Crystal, Symmetry, System, Method, Remark, Formation energy [eV]
Zr2Zn3Al3, Pmmm, "neutral Zr-on-Zn antisite (next to 4 Al, 4 Zn and 4 Zr), 32-atom cell, from the pure elements", HSE, doubtful: it includes the strain energy of another functional's geometry, 1.5
Sr3Ta2TiO9, "P-3m1, No. 164", "neutral vacancy on the Ta sublattice (V(Ta)), 30-atom cell, μ_i = μ_i(pure element)", vdW-DF-cx, doubtful: it includes the strain energy of another functional's geometry, 5.5
La3PSe2, "P-3m1, No. 164", "neutral N interstitial defect (N(i)), 24-atom cell, μ_i = μ_i(pure element)", PET-OMat-S (machine-learned potential), -, -0.6
ScRh6As4, "P-6m2, No. 187", "neutral vacancy on the Rh sublattice (V(Rh)) (11-fold site), 33-atom cell, μ_i = μ_i(pure element)", SevenNet-0 (machine-learned potential), -, 0.6
Ba2SrPd4Sn3, "P-4m2, No. 115", "neutral Pd-on-Sn antisite (Pd(Sn)) (4-fold site), 30-atom cell, μ_i = μ_i(pure element)", vdW-DF2, doubtful: it includes the strain energy of another functional's geometry, -0.1
Ag2CuSiS4, "I-4, No. 82", "neutral vacancy on the Cu sublattice (V(Cu)), 32-atom cell, μ_i = μ_i(pure element)", GGA-PBEsol, -, 1.4
Nb2Mo2S7Se, "P3m1, No. 156", "neutral vacancy on the S sublattice (V(S)) (site 7 of 7), 36-atom cell, μ_i = μ_i(pure element)", vdW-DF, doubtful: it includes the strain energy of another functional's geometry, 2.5
GaAlAsSb, "P3m1, No. 156", "neutral vacancy on the Al sublattice (V(Al)) (next to 3 As and 1 Sb), 36-atom cell, μ_i = μ_i(pure element)", GGA-PBEsol, -, 2.9
MoNi6Al, "P4/mmm, No. 123", "neutral vacancy on the Mo sublattice (V(Mo)), 32-atom cell, μ_i = μ_i(pure element)", GGA-PBEsol, -, 1.1
V5B2C, I4/mcm, "neutral B interstitial, 32-atom cell, from the pure elements", GGA-PBEsol, -, 0.6
Si3C2Ge, "C222, No. 21", "neutral vacancy on the Si sublattice (V(Si)) (next to 3 C and 1 Ge), 24-atom cell, μ_i = μ_i(pure element)", GGA-PBEsol, doubtful: a label or description may not fit the structure that was computed, 1.0
ZrNbSi2As2, "P4mm, No. 99", "neutral native Si interstitial (Si(i)), 24-atom cell, μ_i = μ_i(pure element)", LDA, doubtful: it includes the strain energy of another functional's geometry, 2.3
Ti4N2PSb, P-6m2, "neutral Sb vacancy, 32-atom cell, from the pure elements", PET-MAD-S 1.6 (machine-learned potential), -, 0.8
Hf2Ti3Al2C3, "R3m, No. 160", "neutral vacancy on the Hf sublattice (V(Hf)) (6-fold site), 40-atom cell, μ_i = μ_i(pure element)", PET-MAD-S 1.6 (machine-learned potential), -, 7.0
NbMo2ReS8, Imm2, "neutral Nb interstitial, 24-atom cell, from the pure elements", rVV10, "doubtful: the cells may differ in a second way, such as a distortion that only some of them made, so their differences needn't come from the stated change", 0.6
LaCoIrGe2, "I-4m2, No. 119", "neutral Co-on-Ge antisite (Co(Ge)), 25-atom cell, μ_i = μ_i(pure element)", r²SCAN, doubtful, 1.6
La2Ag3Zn4In, "P-4m2, No. 115", "neutral In-on-Ag antisite (In(Ag)) (5-fold site), 30-atom cell, μ_i = μ_i(pure element)", MACE-MPA-0 (machine-learned potential), -, -0.2
MoSi2C3, "P6_3mc, No. 186", "neutral vacancy on the C sublattice (V(C)) (next to 3 Mo and 1 Si), 48-atom cell, μ_i = μ_i(pure element)", HSE, doubtful: it includes the strain energy of another functional's geometry, 1.0
In2NP, "Cm, No. 8", "neutral vacancy on the P sublattice (V(P)) (site 2 of 3), 36-atom cell, μ_i = μ_i(pure element)", r²SCAN, -, 1.5
In2Ga5AlP8, "P3m1, No. 156", "neutral vacancy on the Ga sublattice (V(Ga)) (site 4 of 5), 48-atom cell, μ_i = μ_i(pure element)", PET-OMat-S (machine-learned potential), -, 4.1
RuSbP, Pmn21, "neutral Ru vacancy, 24-atom cell, from the pure elements", r²SCAN, -, 3.5
MgScCu2Ga2, P-3m1, "neutral Ga-on-Sc antisite, 36-atom cell, from the pure elements", r2SCAN+rVV10, -, 2.3
TaMo2, "P-3m1, No. 164", "neutral vacancy on the Ta sublattice (V(Ta)), Mo-rich limit, 36-atom supercell", r2SCAN+SOC, doubtful: it includes the strain energy of another functional's geometry, 4.2
HfZrCu2Sn4, "P4mm, No. 99", "neutral native Cu interstitial (Cu(i)), 32-atom cell, μ_i = μ_i(pure element)", HSE, doubtful: it includes the strain energy of another functional's geometry, 1.0
InGa3Al3Sb7, "Imm2, No. 44", "neutral Al-on-Ga antisite (Al(Ga)) (site 2 of 3), 28-atom cell, μ_i = μ_i(pure element)", PET-OMAD-S (machine-learned potential), -, 0.0
BaCaGa2Si2, "P6_3/mmc, No. 194", "neutral Ga-on-Si antisite (Ga(Si)), 36-atom cell, μ_i = μ_i(pure element)", r²SCAN, -, -0.2
ZrSnSe2S2, P-4, "neutral Se-on-Sn antisite (next to 4 Se), 24-atom cell, from the pure elements", GGA-PBEsol, -, 2.1
Sc2CuGa2, "C2/m, No. 12", "neutral vacancy on the Cu sublattice (V(Cu)), 30-atom cell, μ_i = μ_i(pure element)", r²SCAN, -, 1.5
Pt7Ge, "Fm-3m, No. 225", "neutral vacancy on the Pt sublattice (V(Pt)) (next to 12 Pt), Pt-rich limit, 32-atom supercell", LDA, doubtful: it includes the strain energy of another functional's geometry, 1.5
Sn3Ge13, "Cm, No. 8", "neutral vacancy on the Sn sublattice (V(Sn)) (site 2 of 3), Sn-rich limit, 32-atom supercell", LDA, doubtful: it includes the strain energy of another functional's geometry, 1.7
Mg3GaAlN4, Cc, "neutral Mg vacancy (site 3 of 3), 36-atom cell, from the pure elements", PET-OMat-S (machine-learned potential), -, 3.4
InGa2PAs2, Cm, "neutral P-on-As antisite (next to 3 Ga and 1 In), 36-atom cell, from the pure elements", vdW-DF2, doubtful: it includes the strain energy of another functional's geometry, -0.4